DFT results

formula, symmetry, system, theory, result
Na2H6PtO6, P-3, "Sr substituting for Na, 16.7% Sr", r2SCAN+D3(BJ), lattice constant a 5.851 Å; lattice constant c 4.555 Å; mean distance from the doped site to its 6 nearest neighbours 2.459 Å; change in volume per atom 3.469 %
MgRhIn2, Cmcm, -, r2SCAN meta-GGA, lattice constant a 3.891 Å; lattice constant b 9.826 Å; lattice constant c 8.378 Å
LiGaMn2O6, R3, -, r2SCAN meta-GGA, lattice constant a 4.892 Å; lattice constant c 13.15 Å
LaY2ScO6, Cm, -, HSE06 hybrid DFT, lattice constant a 13.12 Å; lattice constant b 3.765 Å; lattice constant c 6.188 Å; density 5.471 g/cm³; mean distance to the nearest neighbour 2.167 Å; β of the conventional cell 114.7 °
Cu2CdSiS2Te2, Fmm2, -, r2SCAN meta-GGA, lattice constant a 8.194 Å; lattice constant b 8.267 Å; lattice constant c 11.00 Å
cotunnite hafnium oxide, -, "Cu_Hf center, 12.5% Cu doping", r2SCAN meta-GGA, lattice constant a 5.589 Å; lattice constant b 3.257 Å; lattice constant c 6.522 Å; mean distance from the doped site to its 9 nearest neighbours 2.340 Å; change in volume per atom -0.130 %
TiIrCoAl, F-43m, "Ni_Ir center, 1 out of 8", r2SCAN meta-GGA, lattice constant a 5.978 Å; mean distance from the doped site to its 8 nearest neighbours 2.559 Å; change in volume per atom -0.698 %
MgCdHgTe3, P-4m2, -, r2SCAN meta-GGA, lattice constant a 4.634 Å; lattice constant c 19.48 Å
CoNi2Cu5, R3m, -, r2SCAN meta-GGA, lattice constant a 2.494 Å; lattice constant c 49.47 Å; density 9.238 g/cm³; mean distance to the nearest neighbour 2.484 Å; shortest distance between two atoms 2.460 Å
Ir3PtGe4, Pm, -, r2SCAN meta-GGA, lattice constant a 5.574 Å; lattice constant b 3.594 Å; lattice constant c 6.297 Å
β′-molybdenum trioxide, P2_1/c, "Al_Mo center (site 2 of 2), 1 out of 8", r2SCAN meta-GGA, lattice constant a 7.440 Å; lattice constant b 7.548 Å; lattice constant c 10.65 Å; mean distance from the doped site to its 6 nearest neighbours 1.874 Å; change in volume per atom 0.055 %
Ag6Mo2O7F3Cl, P3m1, "H_O center (site 2 of 3), 1 out of 14", r2SCAN meta-GGA, lattice constant a 7.429 Å; lattice constant c 5.841 Å; mean distance from the doped site to its nearest neighbour 1.797 Å; change in volume per atom -0.821 %